According to PBEsol on HSE06 geometries, Fe substituting for Al in sapphire (Al2O3) (charge -2, spin 3/2, about C3 symmetry, nucleus: Al with 6 O at 1.89 to 1.93 Å, 2.77 Å from the atom with the most spin) has a ²⁷Al nuclear quadrupole coupling constant (NQCC) of 1.32 MHz and a spin-up minus spin-down electron count in the atom's Voronoi cell of 0.002 electrons.

According to r2SCAN on HSE06 geometries, interstitial Al in wurtzite AlN [P63mc] (charge 0, spin 1/2, about Cs symmetry, nucleus: Al with 4 N at 1.89 to 2.12 Å and 1 Al at 2.48 Å, 3.0 Å from the atom with the most spin, mean of 2 alike) has a ²⁷Al nuclear quadrupole coupling constant (NQCC) of 11.9 MHz and a spin-up minus spin-down electron count in the atom's Voronoi cell of 0.078 electrons.

At the PBEsol on HSE06 geometries level, Al substituting for In in bixbyite In2O3 [Ia-3] (charge +1, spin 1/2, on the In site with 6 O at a mean 2.19 Å, about C2 symmetry, nucleus: Al with 6 O at 1.93 to 2.00 Å, part of the defect, 1.93 Å from the atom with the most spin) (remark: the sign means little, as η is near 1) shows a ²⁷Al nuclear quadrupole coupling constant (NQCC) of 2.50 MHz.

At the PBEsol on HSE06 geometries level, Al at a substitutional site in diamond (C) (charge +1, spin 1, about C3v symmetry, nucleus: Al with 4 C at 1.76 to 1.81 Å, part of the defect, 1.81 Å from the atom with the most spin) (remark: probably depends on the cell's size) shows a ²⁷Al nuclear quadrupole coupling constant (NQCC) of -15.2 MHz and a spin-up minus spin-down electron count in the atom's Voronoi cell of 0.091 electrons.